Computed values

We ran r²SCAN on an O atom (neighbours Ga at 1.95 Å (which has 4 O), In at 2.12 Å (4 O), In at 2.18 Å (5 O), In at 2.41 Å (4 O); 2.93 Å from the defect) at an O vacancy (charge +1; the missing O was bonded to 2 In and 1 Ga; nearest metals In at 2.1 Å, In at 2.2 Å, Ga at 3.0 Å, In at 3.2 Å and Ga at 3.5 Å) in InGaZnO₄ in the amorphous state (remark: a learned potential made the glass; it may ionize in a larger cell; this form is never the stable one in HSE06) and found that its s-like net spin within the atom's PAW radius is 0.015 electrons and its α minus β p-electron population in the atom's PAW sphere is 0.068 electrons.